Simulation summary

| compound | symmetry | system | theory | remark | result |
|---|---|---|---|---|---|
| gallium dangling bond back-bonded to three N atoms with an Cl atom added, near the interface of SiO$_2$ on GaN(1$\bar{1}$00) | - | d$_{int}$ = 0.6 Å (in GaN, from interface #1) | DFT-HSE06 | one site in one model; the site was built around H, so may be tight; a lower structure may be missing; not checked against measurements | binding energy (positive if bound) relative to a free Cl atom (charge +1 before and after) 0.27 eV; binding energy (positive if bound) relative to a free Cl atom (charge 0 before and after) 2.91 eV; binding energy (positive if bound) relative to a free Cl atom (Fermi level at mid-gap of GaN) 1.66 eV; binding energy (positive if bound) relative to a free Cl atom (Fermi level at the CBM of GaN) 2.91 eV |
| NiSi$_2$ | No. 225 | added Ge atom, on a Si site, having kicked out the Si atom | RPBE + defect scattering theory | not checked against measurements; the real crystal may never be dilute in its defects; less reliable, as a host atom has left its site | residual resistivity in the dilute limit 22.9 μΩ cm per at.% |
| adsorbed MoCl$_5$ on a bare monoclinic HfO$_2$ (001) surface | - | intact molecule, surface coverage 0.95 nm^-2 | r2SCAN+rVV10 | not checked against measurements; the surface is metastable, as it has a lower form | adsorption energy (negative if bound) -3.83 eV |
| HfZrO$_4$ | No. 7 | aluminum–tungsten complex (Al$_\text{Zr}$–W$_\text{Hf}$), polar orthorhombic phase, Hf and Zr in alternate (001) planes, charge 0, spin 1/2, about C1 symmetry, nucleus: Zr with 7 O at 2.03 to 2.31 Å, 3.45 Å from the atom with the most spin | DD-PBE0 on HSE06 geometries | hardly checked against measurements for such a metal; the isotropic part is numerically unsure by about 3 MHz; the isotropic part lacks core polarization | isotropic ⁹¹Zr hyperfine coupling a -9.04 MHz |
| Te-site NH$_2$ substitutional in a freestanding trigonal-prismatic (2H) MoTe$_2$ monolayer | - | - | DFT-HSE06 | a lower bound, as the guest's own compounds aren't counted; not checked against measurements | formation energy when neutral (Mo-rich, with N from N2 gas and H from H2 gas) 0.20 eV; formation energy when neutral (Te-rich, with N from N2 gas and H from H2 gas) 0.70 eV |
| gaseous TiMeCl3 | - | name: trichloro(methyl)titanium | binary-encounter-Bethe (BEB) theory on G0W0 levels//ωB97X-D3(BJ) | not checked against measurements | total electron-impact ionization cross section at 100 eV 16.1 Å²; total electron-impact ionization cross section at 200 eV 12.6 Å²; total electron-impact ionization cross section at 500 eV 7.32 Å²; total electron-impact ionization cross section at 1000 eV 4.42 Å² |
| hydroxyl-covered (0001) face of alpha-Al$_2$O$_3$ with 15.3 bridged OH groups/nm² | - | band of the rock of CH3 bonded to Al (mixed with the antisymmetric Al-O stretch of O bonded to three Al; bend of OH bonded to two Al; the highest in wavenumber of 3 such; one mode per cell) at the reacting site after the step O-SiMe3* + Al2Me6 → O-Al2Me5* + SiMe4 (earlier: SiMe3(NMe2) binds at O-H and loses NMe2 as HNMe2), simulation cell of 1.4 nm² | r2SCAN+rVV10 | not checked against measurements; the product may have lower forms | infrared intensity (per cell, field normal to the surface) 72 km/mol |
| amorphous oxide of In and Ga in the atomic ratio 1:5 | - | O atom (bonded to 1 In and 2 Ga; 3.65 Å from the defect) at an O vacancy holding one H (charge -1; as H on metal; the missing O was bonded to 4 Ga; nearest metals Ga at 1.4 Å, Ga at 1.8 Å, Ga at 2.3 Å, Ga at 2.5 Å and Ga at 3.3 Å) | DFT-r2SCAN | not checked against measurements; a learned potential made the glass; it may ionize in a larger cell; metals trap two of the electrons, and in HSE06 such forms are almost never as stable as charge +1; without the cell's charged background, about 0.2 eV higher per unit of positive charge; with the core hole its sign may differ | initial-state O 1s binding-energy shift (relative to its element's mean in the defect-free film) -0.36 eV; initial-state O 1s binding-energy shift (relative to the same atom without the defect) -0.26 eV |
| Zr-site Fe in free-standing 1T-ZrSe$_2$ single layer | - | - | DFT-HSE06 | - | most stable charge with Fermi level in mid gap -1 e; highest stable charge 0.00 e; lowest stable charge -2 e |
| wurtzite AlN | No. 186 | zirconium–zirconium complex (Zr$_\text{Al}$–Zr$_\text{Al}$), charge -1, spin 1/2, about Cs symmetry, nucleus: Zr with 5 N at 2.11 to 2.62 Å, part of the defect and with the most spin | PBEsol on HSE06 geometries | not checked against measurements | quadrupole coupling eQVzz/h of ⁹¹Zr 31.1 MHz |
| bilayer of GaSe-type GaInS2 (S-Ga-In-S from the bottom) on PtSe2 sliding from AbC AccA to AbC BaaB stacking | - | registry given bottom first, anions in caps, strained to a shared lattice constant a | rev-vdW-DF2 | not checked against measurements; sensitive to the choice of valence shells | interlayer binding energy (in AbC BaaB stacking) 17.40 meV/Å²; sliding barrier (out of AbC BaaB stacking) 20.58 meV per unit cell; sliding barrier per area (out of AbC BaaB stacking) 1.715 meV/Å²; sliding barrier (out of AbC AccA stacking) 18.48 meV per unit cell; peak interlayer shear stress (out of AbC BaaB stacking) 389 MPa |
| zinc-blende BN | - | boron interstitial, spin magnetic moments of 0 and 1 μB in charge states +1 and 0, respectively, metastable in charge state +1 | HISS | one vibration describes it poorly; such values missed their lab check | Huang Rhys factor (charge +1, from the geometry of charge 0) 13; effective phonon energy (charge +1, along the +1/0 configuration coordinate) 98 meV; Huang Rhys factor (charge 0, from the geometry of charge +1) 24; effective phonon energy (charge 0, along the +1/0 configuration coordinate) 104 meV |
| interstitial H in amorphous In-Si oxide (In:Si = 14:1) | - | 152-atom sample no. 2 | DFT-HSE06 | a learned potential made the glass; the activation energy is too high, to judge by measurements on In-Ga-Zn oxides | long-range migration barrier from the deepest site (charge +1) 1.27 eV |
| O-vacancy defect near the interface between Al$_2$O$_3$ and Al$_{0.25}$Ga$_{0.75}$N(0001) | - | 1.1 Å into the amorphous Al2O3 from interface 1, the Ga face, (0001), of Al0.25Ga0.75N against Al2O3, total charge +2, reaction: H in the O vacancy + H on a nearby anion → the vacancy + H2 | r2SCAN + harmonic transition-state theory | one path at one site in one model; only H's modes are counted, with one too many at the saddle; no tunnelling; not checked against measurements | kinetic isotope effect on the reverse rate, hydrogen over deuterium (at 125 °C) 1.2; kinetic isotope effect on the reverse rate, hydrogen over deuterium (at 400 °C) 1.2 |
| WSe2 | P63/mmc | 2H polytype, in tension along [10-10], other stresses relaxed | r2SCAN+rVV10 | this method missed its lab check | ideal tensile strength (first peak of the true stress) 24.2 GPa; ratio of the ideal strength to the Young's modulus 0.126 |
| ScN | No. 225 | brittle cleavage parallel to the (211) crystallographic plane, cleavage across an interplanar gap of 0.92 Å, exposing Sc and N atoms on each side | DFT-r2SCAN | not checked against measurements; may depend on the slab's thickness | relaxed work of separation (both faces together, in the 1×1 cell) 7.10 J/m² |
| (001)-oriented polar orthorhombic Hf$_{0.5}$Zr$_{0.5}$O$_2$ (space group Pca2_1) between short-circuited oxygen-terminated RuO$_2$(100) electrodes | - | 8 cation planes thick, ordered alloy, rutile RuO2 strained to fit the film, abrupt single-domain model, polarization counted from cubic fluorite, with 1/2 H added for each outermost cation at its top interface, polarized away from the top interface | r2SCAN+rVV10 | not checked against measurements | out-of-plane zero-field polarization of the structure in the film's middle (counted from cubic fluorite) 42.0 μC/cm²; out-of-plane strain in the film's middle (relative to the bulk at the same in-plane lattice) 0.3 %; mean out-of-plane polar cation-anion offset in the bulk 0.29 Å |
| MFM capacitor at V = 0 (film: Pca21 Hf$_{0.5}$Zr$_{0.5}$O$_2$ (001), both electrodes: Mo (110)) | - | film of 8 cation layers, cation-ordered alloy, lattice-matched bcc Mo, sharp interfaces and one domain, cubic fluorite as the P = 0 reference, first metal plane of the top electrode made of Ru | LDA on r2SCAN+rVV10 geometries | not checked against measurements; an electrode reconstructed | difference between the polarities in the two interfaces' mean electron barrier (polarized up minus down) 0.43 eV; energy difference between the polarities (polarized up minus down) -0.79 J/m² |
| initially bare α-quartz SiO2(0001), closed by siloxane bridges, after replacing 2.8 O per nm² by 2 F each | - | reaction O(surface) + 2 HF(g) → 2 F(surface) + H2O(g), 1.44 nm² cell | HSE06//r2SCAN+rVV10 | not checked against measurements | mean reaction energy (from zero up to this coverage) -1.58 eV; mean reaction energy (from 1.4 per nm² up to this coverage) -1.46 eV |
| beta-Si$_3$N$_4$ | No. 176 | oxygen–oxygen complex (O$_\text{i}$–O$_\text{i}$), spin magnetic moments of 0 and 1 μB in charge states 0 and -1, respectively, metastable in charge state 0 | DFT-HSE06 | such values missed their lab check | relaxation energy (charge 0, from the geometry of charge -1) 1.18 eV; Huang Rhys factor (charge 0, from the geometry of charge -1) 22; effective phonon energy (charge 0, along the 0/-1 configuration coordinate) 47 meV; relaxation energy (charge -1, from the geometry of charge 0) 1.16 eV; Huang Rhys factor (charge -1, from the geometry of charge 0) 22; effective phonon energy (charge -1, along the 0/-1 configuration coordinate) 46 meV |
| otherwise unpassivated InSb(110) surface | - | reaction PH3(g) + CH3* → PH2* + CH4(g) (exchange with a surface group; the molecule's H atom bonds to the surface group's C atom, and the rest of the molecule stays on the surface) at a surface In atom, Sb-H at a neighbouring site, 1.80 nm² periodic surface cell | r2SCAN+rVV10 | not checked against measurements | adsorption energy before reaction (negative if bound) -0.69 eV; reaction energy (from the separated reactants to the separated products) -0.70 eV; reaction energy (from the separated reactants to the adsorbed products, before desorption) -0.93 eV; desorption energy of the gaseous product 0.23 eV |
| beta-Ga$_2$O$_3$ | - | beryllium substituting for gallium, 4-coordinate Ga site, mean Ga–O bond length 1.84 Å, spin-only moments 2 μB (charge +1) and 1 μB (charge 0) | DFT-HSE06 | the same atoms are lower as another defect; such values missed their lab check | effective phonon energy (charge +1, along the +1/0 configuration coordinate) 35 meV; relaxation energy (charge 0, from the geometry of charge +1) 1.30 eV; Huang Rhys factor (charge 0, from the geometry of charge +1) 30; effective phonon energy (charge 0, along the +1/0 configuration coordinate) 38 meV; emission width at 0 K (electron capture at charge +1) 0.53 eV |
| layered hexagonal AlN co-doped with 12.5 cat% In and 12.5 cat% Y, held flat | - | stress-free, Al$_{36}$In$_6$Y$_6$N$_{48}$ SQS supercell, one configuration | r2SCAN+rVV10 | not checked against measurements | energy relative to the wurtzite phase 254.7 meV per formula unit |
| 4H-SiC | - | aluminum–chlorine complex (Al$_\text{Si}$–Cl$_\text{C}$), 4H polytype, 0 charge state, Si site with 4 C neighbors at 1.89–1.90 Å and C site with 4 Si neighbors at 1.88–1.90 Å | DFT-r2SCAN | - | Bader charge of C (mean over 3 atoms 2.4 Å from the defect's centre) -2.79 e; Bader charge of Si (mean over 2 atoms 2.8 Å from the defect's centre) 2.71 e; Bader charge of Si (one atom 3.2 Å from the defect's centre, the lower in value of 2 sorts there) 1.95 e; Bader charge of Si (one atom 3.2 Å from the defect's centre, the higher in value of 2 sorts there) 2.75 e; Bader charge of C (mean over 3 atoms 3.3 Å from the defect's centre) -2.73 e; Bader charge of Si (mean over 3 atoms 3.8 Å from the defect's centre) 2.74 e |
| aqueous cleavage of the Zn-O bond of Zn(OH)(H2O)2-OZn(OH)(H2O)2 (a cluster model of an oxide of In, Ga, Zn or Sn, such as IGZO or ITO) by HF2⁻ with NH4⁺ | - | pathway with the new ligand coordinating to the metal first, 3 additional explicit waters, preformed etchant complex at 1 mol/L | r2SCAN-D4/SMD//B3LYP-D4 | this method missed its lab check; the change with temperature is unreliable; the metal has fewer neighbors than in many solids, so may react far more easily than its film; the metal may hold too few waters; ωB97M-V's barriers on metals are below measured ones; forms with a further bridge, which can be much lower, were left out | log10 of the Eyring rate per bond in s⁻¹ (80 °C, 1 mol/L of preassociated etchant) 4.9 |
| gas-phase reaction [GaCl2(OAc)]2 → 2 GaCl2(OAc) | - | - | a collision-limit estimate on CCSD(T)//PBE0-D3(BJ) | not checked against measurements | log10 of an upper bound on the high-pressure rate constant in s⁻¹ (200 °C) 7.9; log10 of an upper bound on the high-pressure rate constant in s⁻¹ (300 °C) 10.0; log10 of an upper bound on the high-pressure rate constant in s⁻¹ (400 °C) 11.4 |
| Sb_Se point defect in a free-standing Cairo-pentagonal PdSe$_2$ monolayer | - | - | r2SCAN+rVV10 | not checked against measurements | formation energy when neutral (from solid Sb and solid Se) 0.85 eV |
| rhombohedral LaAlO$_3$ | - | calcium substituting for lanthanum, charge -1, atom: Al with 6 O at 1.89 to 1.92 Å, 3.3 Å from the defect | PBEsol ΔSCF on r2SCAN geometries | such values missed their lab check, which had only other elements | core-level Al 2p binding-energy shift (relative to the perfect crystal) -0.12 eV |
| amorphous 1:3:2 indium-gallium-zinc oxide | - | O atom (bonded to 3 Ga; 2.83 Å from the defect) at an O vacancy holding one H (charge -1; as H on metal; the missing O was bonded to 2 Ga and 1 Zn; nearest metals Ga at 1.5 Å, Ga at 1.7 Å, Zn at 2.3 Å, Ga at 3.2 Å and Ga at 3.3 Å) | LAK on r2SCAN geometries | such values missed their lab check; a learned potential made the glass; metals trap two of the electrons, and in HSE06 such forms are almost never as stable as charge +1 | quadrupole coupling C_Q of ¹⁷O 5.24 MHz |
| CCHCHCHC* → CCHCHCC* + H* on Al/Ru-terminated RuAl(110) | - | - | optB88-vdW//rev-vdW-DF2 | not checked against measurements | reaction energy (each species adsorbed separately) 0.42 eV |
| 180° wall with an (010) wall plane in the polar o-phase (Pca2_1) of ZrO$_2$ | - | Pbca-type wall, reversed tetragonal mode, unshifted polar layers, under 0% a-axis and -3% b-axis strain | DFT-PBEsol | not checked against measurements | barrier for the whole wall to move one step (with oxygen staying in its cation tetrahedron) 483.9 mJ/m²; change in polarization across the wall (with oxygen staying in its cation tetrahedron) 121.6 μC/cm² |
| amorphous oxide of Ga and Zn in the atomic ratio 1:2 | - | O atom (bonded to 3 Ga at 1.84 to 1.96 Å), quenched sample no. 4, free of defects | HSE06 on r2SCAN geometries | such values missed their lab check; a learned potential made the glass | quadrupole coupling C_Q of ¹⁷O 4.11 MHz |